Simulation summary

Calculations on S substituting for Co at the Σ3 (112)[1-10] symmetric tilt grain boundary in fluorite CoSi2 (0.96 solute atoms per nm²) with r2SCAN yield a shortest S-Co distance of 2.22 Å, a shortest S-Si distance of 2.40 Å, a Bader charge of the S solute of -1.32 e and an expansion normal to the boundary, relative to the clean one of 0.07 Å.